Compound  System  Method  Remark  Result
Al(CH3)Cl2(a) → Al(CH3)Cl(a) + Cl(a) on the Ru(0001) facet  -  r²SCAN+rVV10//rev-vdW-DF2  the same calculation in rev-vdW-DF2 missed its lab check; a bond is so stretched that an adsorbate may be little more than its pieces; the path may not begin at the reactant's pose; no saddle, as the path falls straight to the products  energy barrier of the proposed pathway from the adsorbed reactant 0.12 eV
Mo(CO)6(a) → Mo(CO)5(a) + CO(a) on Mo(110) precovered with 4.6 × 10¹⁴ NH/cm²  A = 1.75 nm²  optB88-vdW//rev-vdW-DF2  the same calculation in rev-vdW-DF2 missed its lab check on clean surfaces' barriers; no saddle, as the path falls straight to the products  energy barrier of the proposed pathway from the adsorbed reactant 0.14 eV; maximum energy along the proposed reaction path, relative to the gas-phase reactant -4.12 eV